formula; symmetry; theory; result
La₂Pd₂Sn; P4/mbm; DFT (r2SCAN); "5d-projected electron count per La site in the occupied bands 2.1; band center ε_5d − EF of occupied La states -2.44 eV; 4f-projected electron count per La site in the occupied bands 0.2; band center ε_4f − EF of occupied La states -2.01 eV; 4d-projected electron count per Pd site in the occupied bands 9.2; band center ε_4d − EF of occupied Pd states -3.34 eV"
ordered LaSb₀.₈As₀.₂; I4/mmm; r2SCAN+rVV10; "5d-projected electron count per La site in the occupied bands 1.9; 4f-projected electron count per La site in the occupied bands 0.2; band center ε_4f − EF of occupied La states -1.17 eV; 5s-projected electron count per Sb site in the occupied bands 1.5; band center ε_5s − EF of occupied Sb states -8.42 eV; 5p-projected electron count per Sb site in the occupied bands 3.8"
LiYIn₂Cl₆; P2₁/c; r2SCAN+rVV10; "4d-projected electron count per Y site in the occupied bands 1.6; 5s-projected electron count per In site in the occupied bands 2.0; mean energy of the filled indium 5s states measured from the valence band edge -1.74 eV; 5p-projected electron count per In site in the occupied bands 0.7; 3p-projected electron count per Cl site in the occupied bands 5.5; mean energy of the filled chlorine 3p states measured from the valence band edge -2.55 eV"
Bi₃S₄; R-3m; r2SCAN+rVV10; "6s-projected electron count per Bi site in the occupied bands 2.0; band center ε_6s − EF of occupied Bi states -11.51 eV; 6p-projected electron count per Bi site in the occupied bands 2.3; 3p-projected electron count per S site in the occupied bands 4.6; band center ε_3p − EF of occupied S states -3.98 eV"